Simulation summary

compound  symmetry  case  functional  work function [eV]
TiNb$_2$Mo  Fm-3m  (110) facet, t$_{film}$ = 6.8 Å  DFT-PBEsol  4.62
RuRh$_5$Al$_6$  Immm  (001) facet, t$_{film}$ = 12.6 Å  MGGAC  4.83
V$_5$Mo  C2/m  (010) facet, t$_{film}$ = 8.5 Å  DFT-PBEsol  4.80
Au$_3$In$_5$Sn  -  (010)-oriented film, parent-cubic {110} orientation, thickness of about 14 Å, with replacement of the outermost indium by silver  DFT-r2SCAN  4.34
Nb$_5$W$_4$Mo  P4/mmm  (110) facet, t$_{film}$ = 6.8 Å  vdW-DF2  4.85
MoAl  Fd-3m  (110) facet, t$_{film}$ = 6.5 Å  DFT-HSE06  4.57
CaLa$_2$Zn  Immm  (001) facet, t$_{film}$ = 12.3 Å  mBEEF  2.54
Pd$_6$BBi$_2$  Fm-3m  (111) facet, t$_{film}$ = 14.5 Å  vdW-DF  4.42
HfRhAs  P-62m  (10-10) facet, t$_{film}$ = 11.4 Å  DFT-r2SCAN  3.77
AuBiAs  P213  (001) surface, 13.1 Å film  BLYP  4.03
RuPtNi$_3$Al$_5$  P4mm  (110) facet, t$_{film}$ = 4.2 Å  HSE12  4.85
UCu2Ge2  I4/mmm  (100) surface, 7.9 Å film  DFT-r2SCAN  3.96